transition-state theory on rev-vdW-DF2//r²SCAN+rVV10 run on otherwise H-covered Si(001)-2×1, reaction SnH3* + H* → SnH2* + H2(g) (elimination from an adsorbed fragment; the group's H leaves with the other site's H) at neighbouring atoms of two dimers in one row (Ge-SnH3 and Ge-H), 2.36 nm² cell (remark: not checked against measurements; a spin crossing wasn't calculated; its electronic state is in doubt) finished: log10 of the rate constant of crossing the barrier in s⁻¹ (400 °C) = 2.9, log10 of the rate constant of crossing the barrier in s⁻¹ (600 °C) = 5.5, log10 of the rate constant of crossing the barrier in s⁻¹ (800 °C) = 7.1, log10 of the rate constant of crossing the barrier in s⁻¹ (1000 °C) = 8.2